{"formula": "monoclinic ordered CoGe0.5Si0.5 (001) surface", "sg": "P21, No. 4", "case": "4.5 Å thick layer", "xc": "DFT (PBE)", "work function [eV]": 4.58}
{"formula": "orthorhombic NiCuAl (010) surface", "sg": "Imm2, No. 44", "case": "8.3 Å thick layer", "xc": "r2SCAN meta-GGA", "work function [eV]": 4.32}
{"formula": "Sc3Al", "case": "slab cut parallel to the (111) plane, ca. 10 Å thick, outermost scandium exchanged for magnesium", "xc": "DFT (PBEsol)", "work function [eV]": 3.97}
{"formula": "NbS2", "case": "sheet", "xc": "WC", "work function [eV]": 6.13}
{"formula": "ScSbSeTe2", "case": "neutral Te vacancy (next to 3 Sc) in a sheet, 35-atom cell", "xc": "DFT (PBEsol)", "remark": "doubtful", "work function [eV]": 4.73}
{"formula": "Nb3W2Mo", "sg": "P3m1", "case": "(11-20) surface, 6.8 Å film", "xc": "DFT-LDA", "work function [eV]": 4.87}
{"formula": "Ta3Ge5Si", "sg": "C2", "case": "(001) surface, 6.7 Å film", "xc": "DFT (PBEsol)", "work function [eV]": 4.36}
{"formula": "ZrSnS2Se2", "sg": "P2/m", "case": "sheet, 2 layers", "xc": "optB86b-vdW", "work function [eV]": 6.26}
{"formula": "CV2", "case": "slab cut parallel to the (10-10) plane, ca. 10 Å thick, outermost vanadium exchanged for tantalum", "xc": "DFT (PBE)", "work function [eV]": 3.72}
{"formula": "orthorhombic CoFe (010) surface", "sg": "Cmmm, No. 65", "case": "10.0 Å thick layer", "xc": "DFT (PBE)", "work function [eV]": 4.11}
{"formula": "A7 elemental antimony (0001) surface", "case": "11.1 Å thick layer", "xc": "DFT (PBEsol)", "work function [eV]": 4.46, "measured": "Sb (rhombohedral, R-3m): work function 4.6 eV"}
{"formula": "HfSnS2SeTe", "case": "two-dimensional (2D) nanosheet", "xc": "DFT (PBEsol)", "remark": "doubtful", "work function [eV]": 5.29}
{"formula": "InSb", "case": "(100) film, about 14 Å thick, with Bi for the outermost Sb", "xc": "DFT (PBEsol)", "work function [eV]": 4.25}
{"formula": "CoAgAl2", "case": "slab cut parallel to the (110) plane, film thickness ~8 Å, plane indexed on the ordered lattice", "xc": "DFT (PBE)", "work function [eV]": 4.69}
{"formula": "MnP-type CrP", "sg": "Pnma", "case": "(100) surface, 5.3 Å film", "xc": "DFT (PBE)", "remark": "doubtful", "work function [eV]": 4.97}
{"formula": "TiNbRu2", "case": "slab cut parallel to the (110) plane, ca. 9 Å thick, outermost ruthenium exchanged for iridium", "xc": "DFT (PBE)", "work function [eV]": 4.40}
{"formula": "orthorhombic ordered Mg0.25Cd0.25Zn0.5O (010) surface", "sg": "Amm2, No. 38", "case": "11.8 Å thick layer", "xc": "DFT (PBEsol)", "work function [eV]": 5.50}
{"formula": "tetragonal LaNi2SnSi (100) surface", "sg": "I4mm, No. 107", "case": "8.5 Å thick layer", "xc": "DFT (PBE)", "work function [eV]": 3.85}
{"formula": "hexagonal HfAl (11-20) surface", "sg": "P-6m2, No. 187", "case": "10.7 Å thick layer", "xc": "DFT (PBE)", "work function [eV]": 3.31}
{"formula": "cubic Fe (elemental iron)", "sg": "Fm-3m, No. 225", "case": "(001) slab, 3.4 Å thick layer", "xc": "r2SCAN meta-GGA", "work function [eV]": 4.98, "measured": "Fe (bcc, Im-3m): work function 4.68 eV (single crystal, (001) face)"}
{"formula": "orthorhombic ZrTe5 (zirconium pentatelluride)", "sg": "Cmcm, No. 63", "case": "two-dimensional (2D) nanosheet, 1 layer thick", "xc": "rev-vdW-DF2", "work function [eV]": 4.59}
{"formula": "Ag (metallic silver)", "case": "slab cut parallel to the (11-20) plane, ca. 7 Å thick, outermost silver exchanged for indium", "xc": "DFT (PBE)", "work function [eV]": 4.09}
{"formula": "As", "sg": "Cmce", "case": "sheet, 3 layers", "xc": "PBE+D3(BJ)", "work function [eV]": 4.16, "measured": "As (R-3m): work function 3.7 eV"}
{"formula": "FeN", "case": "(110) film, about 9 Å thick, with Mn for the outermost Fe", "xc": "revPBE", "work function [eV]": 4.97}